r²SCAN gives polar orthorhombic (Pca21) Hf<sub>0.5</sub>Zr<sub>0.5</sub>O<sub>2</sub> with Y on 18.8% of the cation sites and compensating vacancies on 4.69% of the O sites (stress-free, one quasi-random Hf13Zr13Y6O61 cell) (remark: not checked against measurements; the polar phase is strongly distorted; a more distorted form of the stress-free polar phase is lower) an ε<sub>∞</sub> (mean) of 4.63.
r²SCAN+rVV10//rev-vdW-DF2 gives CH<sub>3</sub>CH(CH<sub>3</sub>)NCHCHNC(CH<sub>2</sub>)CH<sub>3</sub> on the mixed aluminum/nickel-terminated NiAl (110) surface (remark: the same calculation in rev-vdW-DF2 missed its lab check) an E<sub>ad</sub> (negative = bound) of -3.03 eV and a formation energy relative to CH<sub>4</sub>(g), NH<sub>3</sub>(g) and H<sub>2</sub>(g) of 7.84 eV.
LAK on r²SCAN geometries gives an In atom (bonded to 5 O; 3.30 Å from the defect) at interstitial H (charge +1; as a hydroxyl; nearest metals Zn at 2.5 Å, In at 2.7 Å, In at 2.8 Å, In at 3.2 Å and In at 3.2 Å) in amorphous oxide with a metal composition of In:Ga:Zn = 2:1:1 (remark: such values missed their lab check, which had only other elements; a learned potential made the glass) a nuclear quadrupole interaction constant C_Q(¹¹⁵In) of 210 MHz.
r²SCAN predicts that an O atom (bonded to 4 Zn; 2.63 Å from the defect) at an O vacancy holding one H (charge -1; as H on metal; the missing O was bonded to 1 In and 2 Ga; nearest metals Ga at 1.6 Å, Ga at 1.8 Å, In at 2.3 Å, Zn at 3.2 Å and Zn at 3.2 Å) in amorphous InGaZnO4 of low density (4.75 g/cm³) (remark: not checked against measurements; a learned potential made the glass; metals trap two of the electrons, and in HSE06 such forms are almost never as stable as charge +1; without the cell's charged background, about 0.2 eV higher per unit of positive charge; with the core hole its sign may differ) has an initial-state oxygen 1s core-electron binding energy minus its mean value in the film without defects of -0.27 eV and an initial-state O 1s core-level binding energy shift relative to the same atom in the defect-free structure of -0.21 eV.
HSE06 predicts that nitrogen substituting for oxygen in amorphous indium gallium zinc oxide (In:Ga:Zn = 4:2:3) (at an O site originally bonded to Ga at 1.80 Å, Zn at 1.89 Å, In at 2.14 Å) (remark: a learned potential made the glass; not checked against measurements, and a related check on crystals missed; one site in one model) has a reaction energy ΔE for V_O (charge 0) + ½N<sub>2</sub> → filled site (charge -1) with E<sub>F</sub> at the conduction band minimum (negative if favourable) of 0.37 eV and a reaction energy ΔE for V_O (charge +2) + ½N<sub>2</sub> → filled site (charge -1) with E<sub>F</sub> at the conduction band minimum (negative if favourable) of 0.25 eV.
transition-state theory on CCSD(T)//PBE0-D3(BJ) gives the gas-phase reaction AlH2(NH2) → AlH + NH3 (remark: not checked against measurements) a log10(k∞/s⁻¹) at 200 °C of -19.1, a log10(k∞/s⁻¹) at 300 °C of -13.4 and a log10(k∞/s⁻¹) at 400 °C of -9.3.
PBEsol predicts that polar orthorhombic (Pca2_1) ZrO<sub>2</sub>, Ca on 3.12% of cation sites, compensating O vacancies on 1.56% of O sites, uncompensated O vacancies on 3.12% of O sites (stress-free, one quasi-random Zr31CaO61 cell, single domain, axis 1 the long one and 3 along the polarization as counted from fluorite) (remark: not checked against measurements) has a piezoelectric stress coefficient e<sub>33</sub> of -1.78 C/m2, a piezoelectric stress coefficient e<sub>31</sub> of -0.94 C/m2, a piezoelectric stress coefficient e<sub>32</sub> of -1.62 C/m2, a piezoelectric stress coefficient e<sub>15</sub> of -0.12 C/m2 and a piezoelectric stress coefficient e<sub>24</sub> of 0.72 C/m2.
ωB97M-V/SMD//B3LYP-D4 predicts that the third intermediate in the aqueous cleavage of the Si-N bond of Si(OH)3-NH2 (a cluster model of silicon nitride) by F⁻ (1 further explicit water, etchant at 1 mol/L, associative path; at this point: adduct) has a Wiberg bond index (WBI) for the Si-N bond to the departing group of 0.35, an IAO-derived charge of the silicon center of 1.85 e, an IAO atomic charge on the departing N atom of -0.77 e and a Si–F Wiberg index for the newly created bond of 0.47.
r²SCAN+rVV10 predicts that an unsupported (010) nanosheet comprising 4 cationic layers of orthorhombic Pca21-ZrO<sub>2</sub> (polar axis c, with 2 × (O replaced by 2 F) on each face per 27 Å² cell) (remark: not checked against measurements; it may have no barrier to the lower form; only metastable) has a mean bond length in cation plane 1 from the higher-E<sub>vac</sub> surface of 2.096 Å, a mean bond length in cation plane 2 from the higher-E<sub>vac</sub> surface of 2.149 Å, a mean bond length in cation plane 3 from the higher-E<sub>vac</sub> surface of 2.146 Å and a mean bond length in cation plane 4 from the higher-E<sub>vac</sub> surface of 2.113 Å.
RPBE//rev-vdW-DF2 gives adsorbed SiF<sub>2</sub> on the Si-terminated (011) facet of IrSi (axes chosen so that b < a < c) (remark: the same calculation in rev-vdW-DF2 missed its lab check on binding energies) a harmonic free energy of adsorption at 10 Pa and 200 °C of -0.98 eV, a harmonic free energy of adsorption at 10 Pa and 300 °C of -0.72 eV and a harmonic free energy of adsorption at 10 Pa and 400 °C of -0.46 eV.
HSE06 gives an N vacancy near the interface of Al2O3 on Al0.25Ga0.75N(0001) (6.1 Å into the Al0.25Ga0.75N from interface 2, the N face, (000-1), of Al0.25Ga0.75N against Al2O3, at a site bonded to 1 Al + 3 Ga) (remark: one site in one model) an integrated spin density in charge state 0 of 1 Bohr magnetons, a shortest Ga···Ga separation across the vacancy, charge state 0 of 2.87 Å and a largest atomic Hirshfeld spin population, on Ga, charge state 0 of 0.24 Bohr magnetons.
PBE0-D3(BJ)//ωB97X-D3(BJ) gives the Cl⁻ + SiCl(NH<sub>2</sub>)<sub>2</sub>⁺ ion-pair channel of gas-phase SiCl<sub>2</sub>(NH<sub>2</sub>)<sub>2</sub> under electron impact (remark: not checked against measurements) a reaction threshold energy from thermochemistry at 0 K of 7.57 eV.
r²SCAN+rVV10 predicts that Hf(NMe2)4 adsorbed on bare CoSi2(111), ending in a Si-Co-Si trilayer (coverage 0.91 per nm², intact) has a closest bonding distance of adsorbate Hf to surface Co of 3.20 Å, a closest bonding distance of adsorbate N to surface Si of 1.87 Å, a largest Hf-N bond length change, adsorbed minus free molecule of 0.257 Å, a largest C-N bond length change, adsorbed minus free molecule of 0.034 Å and a largest C-H bond length change, adsorbed minus free molecule of -0.012 Å.
r²SCAN-D4//ωB97X-D3(BJ) predicts that the MoO⁺ + OH + 2e⁻ channel in electron ionization of gas-phase MoO(OH) (remark: not checked against measurements; a ground state's spin is unsure) has a reaction threshold energy from thermochemistry at 0 K of 12.56 eV.
ωB97M-V/SMD//B3LYP-D4 with 12 explicit outer waters predicts that [ScF<sub>2</sub>(H<sub>2</sub>O)<sub>4</sub>]⁺ in aqueous solution (octahedral, singlet) has a total IAO charge on the outer water molecules of 0.49 e.
ωB97M-V//ωB97X-D3(BJ) predicts that the gas-phase dissociation GaCl2(OSiMe3)⁻ → GaCl2 + OSiMe3⁻ (remark: not checked against measurements) has an energy change on dissociation at 0 K of 3.18 eV.